compound, space group, theory, result
Au2InScSe3S, P1, PET-MAD-S 1.6 (machine-learned potential), bulk modulus 36 GPa
TaTiGe2, "Pmmm, no. 47", SG4, electronic density of states near the Fermi level (within about 0.2 eV) 0.547 states/eV per atom; mean magnitude of the group velocity on the Fermi surface 5.075 10⁵ m/s
Zn3CaTe4, "Pm, no. 6", DFT-r2SCAN, mean bond length between the Ca site and its 4 nearest neighbours 2.985 Å
Y4InZn, P4/mmm, SevenNet-0 (machine-learned potential), elastic stiffness c44 12.73 GPa; Hill-averaged Poisson ratio 0.406; longitudinal acoustic velocity (polycrystalline average) 3.607 km/s; S-wave velocity of the polycrystalline material 1.433 km/s; elastic-constant Debye temperature TD 159.8 K